r2SCAN-L gives Fe2NiSn (space group F-43m) an E_form of -0.01 eV per atom.
DFT-PBEsol predicts that Sc4As3Sb (space group Cmmm) has an E_form of -1.28 eV per atom.